Computed values

Compound, Symmetry, Case, Method, Remark, N(E) within ~0.4 eV of E_F [states/eV per atom]
Sc2Ti2Sn2O, "I4/mmm, no. 139", "point defect N_O, 1 out of 5", r²SCAN, -, 0.818
alpha-MoB2, "P6/mmm, no. 191", -, LDA, -, 0.483
Cd5STeSe3, "Cm, no. 8", -, GGA-PBEsol, -, 0.246
Ni6In2C, "Fm-3m, no. 225", "neutral point defect V_C, supercell size: 36 atoms", GGA-PBEsol, -, 0.503
infinite-layer SrCuO2, P4/mmm, "In substituting for Cu, 1 in 8", HSE06, "doubtful: the cells may be in different spin or electronic states, so their differences needn't come from the stated change", 0.131
Sn4SO2Se3Te2, "Pm, no. 6", -, GGA-PBEsol, -, 0.203
SrPd4In, "F-43m, no. 216", "point defect Cu_Pd, 1 out of 16", HSE06, -, 0.264
SrCa3Pt, "Pm-3m, no. 221", "point defect Ag_Pt, x_Ag = 12.5%", GGA-PBEsol, -, 0.688